{"compound": "monoclinic Y₂OS₂", "space_group": "P2₁/c", "system": "(0 0 1) facet, 6.7 Å thick layer", "method": "HSE03", "theoretical band gap E_g [eV]": 3.3}